Calculated properties

Cu2Se3 in Cmcm (+2.4% biaxial strain in the (010) plane) was studied in r²SCAN+rVV10, where its electronic density of states near the Fermi level (within about 0.2 eV) equals 0.488 states/eV per atom, its strain energy per atom equals 5.010 meV atom⁻¹ and its ⟨σ∥⟩ (tension positive) equals 1.586 GPa.

Within optPBE-vdW, CdHg2Se3 in F222 (remark: doubtful: the k-mesh, or the interpolation on it, may be too coarse) is found to have an electronic density of states near the Fermi level (within about 0.2 eV) of 0.289 states/eV per atom.